DFT (r2SCAN) gives Hf$_3$ZrC (space group No. 221) a density of 11.14 g/cm³, a mean distance to the nearest neighbour of 2.473 Å, a lattice constant a of 4.567 Å and a mean distance from the C site to its 6 nearest neighbours of 2.283 Å.

DFT (PBEsol) gives GaAlSb2 (space group Pmc21) (remark: doubtful) a mean electron mass of 0.13 m_e.

DFT (r2SCAN) gives BaGa$_2$Se$_4$ (space group No. 87) (remark: without LO-TO splitting) a top optical phonon of 289 cm-1.

r2SCAN+D3(BJ) gives Ti3Se2 (space group I4/mmm) a lattice constant a of 3.347 Å, a lattice constant c of 16.32 Å, a density of 5.478 g/cm³, a mean distance to the nearest neighbour of 2.588 Å and a mean distance from Se to its 5 nearest neighbours of 2.588 Å.

WC gives AuRhCuZn (space group No. 216) a volume of 13.7 Å³/atom.

PBEsol+DMFT gives Sc$_3$Pd$_2$Zn (space group No. 123) a largest lasting moment of a d shell in the paramagnet of 0.000 μB, a largest instantaneous moment of a d shell of 0.737 μB and a mass enhancement of the quasiparticles of 1.004.

MACE-MPA-0 (machine-learned potential) gives LiAgSO$_4$ (space group No. 82) an elastic constant C44 of 11.14 GPa, a Poisson's ratio (Hill average) of 0.381, a longitudinal speed of sound in a polycrystal of 4.003 km/s, a transverse speed of sound in a polycrystal of 1.758 km/s and an elastic Debye temperature of 240.6 K.

hybrid DFT (HSE06) predicts that Cu$_{10}$SnGe (space group No. 12) (under 1.5 GPa pressure) has a computed band gap of 0.00 eV.

DFT (PBEsol) gives Ti$_3$AlN (space group No. 127) (using the Ti$_3$GaN cell parameters) a mean distance to the nearest neighbour of 2.173 Å and a mean distance from the Al site to its 12 nearest neighbours of 2.875 Å.

v2-sregTM predicts that cristobalite-type PNO (space group No. 24) (-3% (010) biaxial strain, out-of-plane dimension fixed) has a computed band gap of 5.17 eV.

DFT (PBEsol) gives Co$_2$RhNi$_3$Mg$_6$ (space group No. 71) ((001) in-plane biaxial strain of -2%) a volume of 13.3 Å³/atom.

DFT (r2SCAN) gives Mg$_2$PtRhCu$_4$ (space group No. 139) a volume of 13.4 Å³/atom.

DFT (LDA) gives Ca2Au (space group I4/mmm) a volume of 26.9 Å³/atom.

hybrid DFT (HSE06) predicts that Ba2ScO3F (space group P4/nmm) (-0.8% uniaxial strain along [001]) has a volume of 16.7 Å³/atom.

WC gives GaAlP$_2$ (space group No. 160) (under 3 GPa pressure) a volume of 19.9 Å³/atom.

DFT (LDA) predicts that Sn$_5$S$_2$Se$_3$ (space group No. 166) has an energy of formation of -0.42 eV/atom.

r2SCAN+D3(BJ) gives TaPtSe$_3$Te (space group No. 8) an energy of formation of -0.52 eV/atom.

DFT (PBEsol) predicts that Y$_2$PtZn (space group No. 38) has an energy of formation of -0.80 eV/atom.

DFT (PBEsol) predicts that Pd$_3$Ge (space group No. 140) has an energy of formation of -0.48 eV/atom.

DFT (r2SCAN) gives Ca$_2$MgAsSb (space group No. 36) a volume of 28.0 Å³/atom.

DFT (PBEsol) gives CsRbK$_2$Br$_4$ (space group No. 10) an energy of formation of -1.86 eV/atom.

DFT (PBEsol) predicts that V2MoCr (space group F-43m) has a lowest optical phonon at the zone centre (negative if imaginary) of 251.5 cm⁻¹.

DFT (PBEsol) predicts that SiGe (space group P-4m2) (+1% uniaxial strain along [100]) has a computed smallest direct gap of 0.319 eV.

r2SCAN50 gives K$_2$Na$_2$SiO$_4$ (space group No. 12) a computed smallest direct gap of 4.823 eV.

vdW-DF3-opt1 predicts that Cs2GaScO4 (space group P2/m) has a volume of 15.2 Å³/atom.

DFT (PBEsol) predicts that Zr2Au3In2 (space group R-3m) has a bulk modulus of 113 GPa.

hybrid DFT (HSE06) gives Mg$_5$NbO$_6$ (space group No. 12) an energy of formation of -2.32 eV/atom.

PET-OMAD-S (machine-learned potential) predicts that MgCu$_2$Sn (space group No. 123) has a volume of 15.9 Å³/atom.

DFT (PBEsol) predicts that MgCdTe$_2$ (space group No. 160) has a volume of 33.8 Å³/atom.

DFT (r2SCAN) gives SrLa$_2$Zn$_3$ (space group No. 123) a resistivity times mean free path, ρλ (along c) of 25.96 10⁻¹⁶ Ω m².

DFT (r2SCAN) predicts that Li$_2$CdSnBr$_6$ (space group No. 146) has a computed band gap of 2.82 eV.

DFT (r2SCAN) predicts that Ba$_2$ZrPbO$_6$ (space group No. 225) (uniaxial [111] strain of +1%) has an energy relative to the unstrained cell of 0.928 meV/atom and a uniaxial stress, positive in tension of 1.942 GPa.